First-principles data

LDA run on monoclinic N8 O6 Sc3 Si6 Y1 (Cm) finished: hole conductivity effective mass (directional harmonic mean) = 1.625 m_0
PBE+D3 run on monoclinic O4 Si1 Sn1 (C2) (remark: doubtful) finished: hole conductivity effective mass (directional harmonic mean) = 6.918 m_0
PBE run on tetragonal In1 N5 Sc4 (I4/m) finished: hole conductivity effective mass (directional harmonic mean) = 0.432 m_0, polycrystalline shear modulus in the Voigt-Reuss-Hill approximation = 131.6 GPa, VRH Young's modulus = 320.6 GPa, C11 = 346.7 GPa, C12 = 104.4 GPa
GLLB-SC run on 2H-MoTe₂ (P6₃/mmc), nanosheet, 3-layer-thick film (remark: doubtful) finished: hole conductivity effective mass (directional harmonic mean) = 0.671 m_0
r2SCAN+rVV10 run on MoO3-II (P21/m) (remark: doubtful) finished: hole conductivity effective mass (directional harmonic mean) = 1.710 m_0
PBEsol run on cubic Ag3 Cu1 I4 (P4̄3m) finished: hole conductivity effective mass (directional harmonic mean) = 0.383 m_0, maximum phonon frequency at Γ (simulation cell) = 139.4 cm-1
PBEsol run on 3R-MoS₂ (R3m), nanosheet, 4-layer-thick film finished: hole conductivity effective mass (directional harmonic mean) = 0.682 m_0
PBE run on Pb2SnSTe2 (Cm) finished: hole conductivity effective mass (directional harmonic mean) = 0.167 m_0